Computed values

We ran r²SCAN+rVV10 on cesium actinium neptunium telluride (Cs$_{3}$Ac$_{2}$NpTe$_{6}$) [C2/m] and found that its E$_{form}$ is -1.66 eV/atom.